We ran HSE12s on the (100) face of GaI2 (gallium(II) iodide) (space group C2) (t_film = 12.4 Å) (remark: doubtful: it includes the strain energy of another functional's geometry) and found that its surface energy per unit area is 0.03 J m-2.
We ran DFT-LDA on a slab model of the (101) surface of Fe2Co2Pd (thickness: approx. 11 Å, indexing: ordered cell, substitution: Pt for outermost Co) (remark: doubtful: the cells may differ in a second way, such as a distortion that only some of them made, so their differences needn't come from the stated change) and found that its work function Φ is 4.98 eV.
When substitutional Sb on the P site in ordered ScP0.5As0.5 (space group R-3m) (1 out of 13) is calculated with r²SCAN, the unit cell dimension a is 3.833 Å, the cell length c is 18.76 Å, the average distance from the dopant site to its 6 nearest neighbors is 2.823 Å and the atomic volume change ΔΩ/Ω0 is 1.257 %.
We ran GGA-PBEsol on the (100) face of CoVO4 (space group C2/m) (t_film = 16.6 Å) and found that its ionization potential (IP) is 7.55 eV.
When the neutral Cu interstitial in YSc2AlO6 (space group R3) (calculated in a cell of 40 atoms) is calculated with WC (remark: doubtful: the run may have ended in a false, metastable or unconverged electronic or spin state), the calculated widest DOS gap near the Fermi level EF is 2.021 eV and the calculated HOMO-LUMO gap is 0.000 eV.
We ran r²SCAN on a slab model of the (010) surface of Pt2B (~8 Å thick) (remark: doubtful) and found that its D(E) averaged from about 0.2 eV below to about 0.2 eV above EF is 0.269 states/eV per atom.
We ran GGA-PBEsol on a neutral Pt vacancy in Ti6PtSn (space group Pm-3) (calculated in a cell of 32 atoms) and found that its D(E) averaged from about 0.4 eV below to about 0.4 eV above EF is 1.227 states/eV per atom.
We ran r²SCAN on the (010) surface of NbW (space group Cmmm) (11.3 Å film) and found that its work function Φ is 4.67 eV.